Calculated properties

1. Sc2InN3 (C2/m), +3% shear strain between [010] and [100]: MACE-MPA-0 (machine-learned potential) ΔE vs. the undeformed cell 4.621 meV per atom, shear stress component 4.132 GPa
2. Ru₄GeSi₃ (R3), uniaxially strained by +2.4% along [0001], zero transverse strain: PET-OMat-S (machine-learned potential) ΔE vs. the undeformed cell 7.623 meV per atom, uniaxial stress σ (positive in tension) 7.298 GPa
3. ZnAl₂SnO₆ (P3̄m1), (0001) plane strained biaxially by +1%: SevenNet-l3i5+D3(BJ) (machine-learned potential) ΔE vs. the undeformed cell 1.950 meV per atom, mean in-plane stress σ∥ (positive = tensile) 2.728 GPa
4. HfMo5CN5 (P3m1), -3% biaxial strain in the (11-20) plane: PET-OMAD-S (machine-learned potential) ΔE vs. the undeformed cell 36.06 meV per atom, mean in-plane stress σ∥ (positive = tensile) -19.61 GPa
5. Ag₂TaNbO₆ (R3), (112̄0) plane strained biaxially by -1%: PET-OMAD-S+D3(BJ) (machine-learned potential) ΔE vs. the undeformed cell 1.757 meV per atom, mean in-plane stress σ∥ (positive = tensile) -2.527 GPa
6. Sc₇InN₈ (P2/m), (001) plane strained biaxially by -1.5%: PET-OMat-S+D3(BJ) (machine-learned potential) ΔE vs. the undeformed cell 7.487 meV per atom, mean in-plane stress σ∥ (positive = tensile) -7.162 GPa
7. Sn₄Ge₃Si₅ (Cm), (100) plane strained biaxially by +2%: PBEsol ΔE vs. the undeformed cell 6.493 meV per atom, mean in-plane stress σ∥ (positive = tensile) 1.908 GPa
8. MgZn₃O₄ (P3m1), uniaxially strained by +4.5% along [0001], zero transverse strain: PBEsol ΔE vs. the undeformed cell 14.23 meV per atom, uniaxial stress σ (positive in tension) 8.836 GPa
9. ScFeRh (Imma), -3% biaxial strain in the (001) plane: PET-OMat-S (machine-learned potential) ΔE vs. the undeformed cell 13.18 meV per atom, mean in-plane stress σ∥ (positive = tensile) -4.207 GPa
10. Mg₂GaAl₃O₈ (Cm), -0.75% uniaxial strain parallel to [010]: PBEsol ΔE vs. the undeformed cell 0.314 meV per atom, uniaxial stress σ (positive in tension) -1.182 GPa
11. TaNO (C2/m), +1.6% biaxial strain in the (001) plane, other dimensions held: PET-OMAD-S (machine-learned potential) ΔE vs. the undeformed cell 11.60 meV per atom, mean in-plane stress σ∥ (positive = tensile) 8.354 GPa
12. Pb3S2Se (P-3m1), +1.5% uniaxial strain along [11-20]: MACE-MPA-0 (machine-learned potential) ΔE vs. the undeformed cell 0.948 meV per atom, uniaxial stress σ (positive in tension) 0.722 GPa
13. CuPt-ordered In2PAs (R3m), -1.5% biaxial strain in the (0001) plane: GFN1-xTB (tight binding) ΔE vs. the undeformed cell 3.865 meV per atom, mean in-plane stress σ∥ (positive = tensile) -1.529 GPa
14. PbSnSe2 (R-3m), +3.6% uniaxial strain along [11-20]: PET-OMat-S (machine-learned potential) ΔE vs. the undeformed cell 4.704 meV per atom, uniaxial stress σ (positive in tension) 1.491 GPa
15. Cd₆Se₅Te (Cm), (100) plane strained biaxially by +1.6%: PET-MAD-S 1.6 (machine-learned potential) ΔE vs. the undeformed cell 3.131 meV per atom, mean in-plane stress σ∥ (positive = tensile) 1.029 GPa
16. Na₂TaNbO₆ (P4/mmm), (001) plane strained biaxially by -1.5%: PBEsol ΔE vs. the undeformed cell 9.349 meV per atom, mean in-plane stress σ∥ (positive = tensile) -8.185 GPa
17. Ba₂SrHfTi₂O₉ (Cmmm), (001) plane strained biaxially by +1%: PBE ΔE vs. the undeformed cell 2.508 meV per atom, mean in-plane stress σ∥ (positive = tensile) 3.149 GPa
18. MgZn₄O₅ (P3m1), +1% biaxial strain in (0001), no Poisson relaxation: rigid-ion Morse (force field) ΔE vs. the undeformed cell 2.397 meV per atom, mean in-plane stress σ∥ (positive = tensile) 3.199 GPa
19. WSi₃C₄ (P3m1), +2.25% biaxial strain in (0001), no Poisson relaxation: r2SCAN (remark: doubtful) ΔE vs. the undeformed cell 18.92 meV per atom
20. BaSrHf₂O₆ (P4/mmm), +2% uniaxial strain parallel to [001]: PBEsol ΔE vs. the undeformed cell 5.158 meV per atom, uniaxial stress σ (positive in tension) 5.880 GPa
21. HfTi₂VO₈ (P4̄m2), +3.6% biaxial strain in (001), no Poisson relaxation: PBEsol (remark: doubtful) ΔE vs. the undeformed cell 40.13 meV per atom
22. quartz-type germanium oxide, (0001) plane strained biaxially by +2.4%: PBE ΔE vs. the undeformed cell 3.492 meV per atom, mean in-plane stress σ∥ (positive = tensile) 1.596 GPa
23. AlBNP (P6̄m2), (0001) plane strained biaxially by -0.8%: PBE+D3(BJ) ΔE vs. the undeformed cell 3.502 meV per atom, mean in-plane stress σ∥ (positive = tensile) -5.000 GPa
24. NbOI₂ (niobium oxide diiodide) (C2), -1% uniaxial strain parallel to [001]: r2SCAN+rVV10 ΔE vs. the undeformed cell 0.776 meV per atom, uniaxial stress σ (positive in tension) -0.951 GPa